First-principles data

## AgCu2Al (P4mm)
SevenNet-0 (machine-learned potential) results
remark: doubtful: it relaxed to a cell whose proportions differ from the given one's by over 8%
elastic stiffness c11: 113.2 GPa
elastic stiffness c12: 124.8 GPa
elastic stiffness c13: 109.2 GPa
elastic stiffness c33: 141.9 GPa
elastic stiffness c44: 47.76 GPa

## Mg4Pt2PdAu (R-3m)
PET-OMat-S (machine-learned potential) results
elastic stiffness c11: 167.3 GPa
elastic stiffness c12: 83.52 GPa
elastic stiffness c13: 60.35 GPa
elastic stiffness c33: 189.4 GPa
elastic stiffness c44: 19.36 GPa

## Al4In3AuBa2 (P-4m2)
PET-OMat-S (machine-learned potential) results
elastic stiffness c11: 69.14 GPa
elastic stiffness c12: 19.13 GPa
elastic stiffness c13: 38.98 GPa
elastic stiffness c33: 76.99 GPa
elastic stiffness c44: -13.72 GPa

## AuCs3O (P63/mmc)
SevenNet-l3i5+D3(BJ) (machine-learned potential) results
elastic stiffness c11: 19.39 GPa
elastic stiffness c12: 7.52 GPa
elastic stiffness c13: 4.96 GPa
elastic stiffness c33: 20.00 GPa
elastic stiffness c44: -2.05 GPa

## scheelite NbLuO4
MACE-MPA-0 (machine-learned potential) results
remark: doubtful: the cell is unstable against strain in DFT
elastic stiffness c11: 271.7 GPa
elastic stiffness c12: 123.6 GPa
elastic stiffness c13: 72.14 GPa
elastic stiffness c33: 209.1 GPa
elastic stiffness c44: 35.02 GPa

## Zn3Ag4 (I4/mmm)
PET-MAD-S 1.6 (machine-learned potential) results
elastic stiffness c11: 91.72 GPa
elastic stiffness c12: 77.91 GPa
elastic stiffness c13: 89.03 GPa
elastic stiffness c33: 81.76 GPa
elastic stiffness c44: 56.16 GPa

## Ru3Ta5 (P4/mmm)
PBEsol results
remark: doubtful: the cell is unstable against strain in DFT
elastic stiffness c11: 250.7 GPa
elastic stiffness c12: 304.0 GPa
elastic stiffness c13: 221.1 GPa
elastic stiffness c33: 323.8 GPa
elastic stiffness c44: 97.19 GPa

## IrAg2F6 (P-31m)
SevenNet-l3i5 (machine-learned potential) results
remark: doubtful: the cell is unstable against strain in DFT
elastic stiffness c11: 56.93 GPa
elastic stiffness c12: 47.71 GPa
elastic stiffness c13: 49.27 GPa
elastic stiffness c33: 64.88 GPa
elastic stiffness c44: -0.89 GPa

## Mg4Au3Cu (R-3m)
EAM (force field) results
elastic stiffness c11: 146.7 GPa
elastic stiffness c12: 78.86 GPa
elastic stiffness c13: 51.44 GPa
elastic stiffness c33: 173.6 GPa
elastic stiffness c44: 16.28 GPa